We ran r2SCAN+rVV10 on tetragonal rubidium calcium bromide (Rb$_{3}$Ca$_{2}$Br$_{7}$) in I4/mmm and found that its ΔH$_{f}$ is -2.15 eV/atom.
We ran DFT (PBEsol) on cubic Li$_{3}$Bi$_{3}$Te$_{2}$O$_{12}$ in Ia$\bar{3}$d and found that its crystallographic density D$_{x}$ is 7.32 g/cc and its decomposition energy (negative if stable) is -30 meV per atom.
When tetragonal Li$_{5}$GaAs$_{2}$S in I$\bar{4}$m2 is calculated with r2SCAN+rVV10, the mean atomic volume is 16.8 Å^3/atom.
When rhombohedral calcium cadmium hafnium oxide (CaCdHf$_{2}$O$_{6}$) in R$\bar{3}$ is calculated with HSE06 hybrid DFT, the net magnetic moment μ is 0.00 Bohr magnetons per atom.
We ran HSE06 hybrid DFT on orthorhombic yttrium hafnium sulfide (Y$_{2}$HfS$_{5}$) in Pnma and found that its calculated E$_{g}$ (direct) is 2.03 eV and its calculated electronic band gap E$_{g}$ with SOC included is 2.00 eV.
We ran r2SCAN meta-GGA on cubic Ta$_{6}$NiOs intermetallic in Pm$\bar{3}$ and found that its net magnetic moment μ is 0.00 Bohr magnetons per atom.
We ran r2SCAN meta-GGA on the (131) surface plane of orthorhombic Pt$_{3}$CuAl intermetallic in Cmcm and found that its E$_{surf}$ is 1.85 J m⁻².
We ran r2SCAN+U on BaPb2F6 in P-3m1 and found that its crystallographic density D$_{x}$ is 6.78 g/cc and its decomposition energy (negative if stable) is 6 meV per atom.
When orthorhombic zinc titanium tin nitride (Zn$_{2}$TiSnN$_{4}$) in Pmn2$_{1}$ is calculated with HSE06 hybrid DFT, the calculated E$_{g}$ (direct) is 3.19 eV and the calculated electronic band gap E$_{g}$ with SOC included is 3.10 eV.
We ran r2SCAN meta-GGA on HgZn3Se2S2 in C2 and found that its ΔH$_{f}$ is -0.73 eV/atom.
When dolomite CaMg(CO3)2 in R-3 is calculated with r2SCAN meta-GGA, the ΔH$_{f}$ is -2.33 eV/atom. In the lab, it shows a formation enthalpy of -2326.3 kJ/mol (298.15 K).
We ran the study of adsorption in HSE06+D4 (starting from r2SCAN+rVV10's structures) on the (001) surface plane of monoclinic cadmium gallium telluride (Cd$_{2}$Ga$_{2}$Te$_{5}$) in C2 and found that its O* adsorption energy ΔE$_{ads}$ (hybrid DFT, HSE06+D4) is 1.79 eV, its S* adsorption energy ΔE$_{ads}$ (hybrid DFT, HSE06+D4) is 0.30 eV and its HSE06-D4 adsorption energy of O relative to that of S is 1.49 eV.